{"compound": "beta-hafnium oxide phosphate", "method": "r2SCAN", "rms displacement along one axis at 0 K (Hf) [Å]": 0.027, "rms displacement along one axis at 0 K (P) [Å]": 0.037, "rms displacement along one axis at 0 K (O) [Å]": 0.058}
{"compound": "Ba2GaSbS5", "space_group": "Pnma", "method": "r2SCAN+rVV10", "rms displacement along one axis at 0 K (Ba) [Å]": 0.041, "rms displacement along one axis at 0 K (Ga) [Å]": 0.044, "rms displacement along one axis at 0 K (Sb) [Å]": 0.041, "rms displacement along one axis at 0 K (S) [Å]": 0.056}
{"compound": "RhSnS", "space_group": "P21/c", "method": "r2SCAN", "rms displacement along one axis at 0 K (Rh) [Å]": 0.032, "rms displacement along one axis at 0 K (Sn) [Å]": 0.034, "rms displacement along one axis at 0 K (S) [Å]": 0.045}
{"compound": "BaZn(CN2)2", "space_group": "Pbca", "method": "r2SCAN", "rms displacement along one axis at 0 K (Ba) [Å]": 0.040, "rms displacement along one axis at 0 K (Zn) [Å]": 0.047, "rms displacement along one axis at 0 K (C) [Å]": 0.060, "rms displacement along one axis at 0 K (N) [Å]": 0.066}
{"compound": "copper disulfide", "space_group": "Pnnm", "method": "r2SCAN", "rms displacement along one axis at 0 K (Cu) [Å]": 0.050, "rms displacement along one axis at 0 K (S) [Å]": 0.052}
{"compound": "Ba2CuO2Se", "space_group": "P4/mmm", "method": "r2SCAN", "rms displacement along one axis at 0 K (Ba) [Å]": 0.037, "rms displacement along one axis at 0 K (Cu) [Å]": 0.041, "rms displacement along one axis at 0 K (O) [Å]": 0.061, "rms displacement along one axis at 0 K (Se) [Å]": 0.045}
{"compound": "BiSiSe3", "space_group": "R-3", "method": "r2SCAN+rVV10", "rms displacement along one axis at 0 K (Bi) [Å]": 0.039, "rms displacement along one axis at 0 K (Si) [Å]": 0.050, "rms displacement along one axis at 0 K (Se) [Å]": 0.046}
{"compound": "MgPdPt2O6", "space_group": "Cmmm", "method": "r2SCAN", "rms displacement along one axis at 0 K (Mg) [Å]": 0.057, "rms displacement along one axis at 0 K (Pd) [Å]": 0.030, "rms displacement along one axis at 0 K (Pt) [Å]": 0.024, "rms displacement along one axis at 0 K (O) [Å]": 0.049}
{"compound": "Zr5Sb3S", "space_group": "P63/mcm", "method": "r2SCAN", "rms displacement along one axis at 0 K (Zr) [Å]": 0.038, "rms displacement along one axis at 0 K (Sb) [Å]": 0.035, "rms displacement along one axis at 0 K (S) [Å]": 0.047}
{"compound": "Sr3MgSi2O8", "space_group": "C2/c", "method": "r2SCAN", "rms displacement along one axis at 0 K (Sr) [Å]": 0.042, "rms displacement along one axis at 0 K (Mg) [Å]": 0.049, "rms displacement along one axis at 0 K (Si) [Å]": 0.040, "rms displacement along one axis at 0 K (O) [Å]": 0.060}
{"compound": "SrCa2S3", "space_group": "Immm", "method": "r2SCAN", "rms displacement along one axis at 0 K (Sr) [Å]": 0.041, "rms displacement along one axis at 0 K (Ca) [Å]": 0.051, "rms displacement along one axis at 0 K (S) [Å]": 0.053}
{"compound": "high-temperature monoclinic bismuth(III) phosphate", "method": "r2SCAN", "rms displacement along one axis at 0 K (Bi) [Å]": 0.032, "rms displacement along one axis at 0 K (P) [Å]": 0.040, "rms displacement along one axis at 0 K (O) [Å]": 0.062}
{"compound": "SrPtTeO6", "space_group": "P312", "method": "r2SCAN", "rms displacement along one axis at 0 K (Sr) [Å]": 0.040, "rms displacement along one axis at 0 K (Pt) [Å]": 0.027, "rms displacement along one axis at 0 K (Te) [Å]": 0.029, "rms displacement along one axis at 0 K (O) [Å]": 0.055}
{"compound": "normal spinel Mg2SnO4", "space_group": "Fd-3m", "method": "r2SCAN", "rms displacement along one axis at 0 K (Mg) [Å]": 0.048, "rms displacement along one axis at 0 K (Sn) [Å]": 0.031, "rms displacement along one axis at 0 K (O) [Å]": 0.053}
{"compound": "CoPtRuO6", "space_group": "P-31c", "method": "r2SCAN+U", "rms displacement along one axis at 0 K (Co) [Å]": 0.040, "rms displacement along one axis at 0 K (Pt) [Å]": 0.026, "rms displacement along one axis at 0 K (Ru) [Å]": 0.032, "rms displacement along one axis at 0 K (O) [Å]": 0.053}
{"compound": "Ba7Nb(BO3)6", "space_group": "R-3", "method": "r2SCAN", "rms displacement along one axis at 0 K (Ba) [Å]": 0.039, "rms displacement along one axis at 0 K (Nb) [Å]": 0.034, "rms displacement along one axis at 0 K (B) [Å]": 0.055, "rms displacement along one axis at 0 K (O) [Å]": 0.064}